First-principles data

Task: estimate the DFT (r2SCAN) result for Ga32Al15SbO72 [No. 143].
Answer: net magnetic moment 0.00 μB/atom

Task: estimate the DFT (r2SCAN) result for Co3RuGa4 [No. 47].
Answer: net magnetic moment 0.00 μB/atom

Q: What does hybrid DFT (HSE06) give for BaSr2(PO4)2 [R-3m]?
A: The net magnetic moment is 0.00 μB/atom.

Task: estimate the DFT (r2SCAN) result for AlMoO3 [No. 11].
Answer: net magnetic moment 0.00 μB/atom

Q: What does DFT (r2SCAN) give for ScAsO3 [No. 160]?
A: The net magnetic moment is 0.00 μB/atom.

Q: What does DFT (r2SCAN) give for Mo6Ni7 [No. 166] (remark: the magnetic order is undecided)?
A: The net magnetic moment is 0.26 μB/atom.

Q: What does r2SCANh give for ScGeTe3 [No. 148]?
A: The net magnetic moment is 0.00 μB/atom.

Task: estimate the DFT (r2SCAN) result for Cu2CdGeTe2S2 [No. 5].
Answer: net magnetic moment 0.00 μB/atom

Q: What does DFT (r2SCAN) give for FeGe15Te8Se8 [No. 1]?
A: The net magnetic moment is 0.00 μB/atom.

Q: What does r2SCAN+rVV10 give for Zr5Ga2C3 [No. 166]?
A: The net magnetic moment is 0.00 μB/atom.

Q: What does DFT (r2SCAN) give for KGdPdO3 [No. 12]?
A: The net magnetic moment is 0.00 μB/atom.

Task: estimate the DFT (r2SCAN) result for SrYScTe4 [No. 62].
Answer: net magnetic moment 0.00 μB/atom

Task: estimate the DFT (r2SCAN) result for Ti2Se [No. 62].
Answer: net magnetic moment 0.00 μB/atom

Q: What does DFT (r2SCAN) give for LiTi2S4 [No. 12]?
A: The net magnetic moment is 0.00 μB/atom.

Q: What does DFT (r2SCAN) give for Sr3CaRu2O9 [No. 14]?
A: The net magnetic moment is 0.00 μB/atom.

Task: estimate the r2SCANh result for Sr6SnO8 [No. 225].
Answer: net magnetic moment 0.00 μB/atom